Formula & Case & Method & Al-Si bond length (4 nearest Si atoms) [Å] & Al–Si stretching force constant for the 4 nearest Si neighbors [eV/Å²] \\
\hline
zinc blende Ge0.5Si0.5 & Al_{Ge} defect, modeled as ordered, charge state q = -1 & HSE & 2.41 & 7.7 \\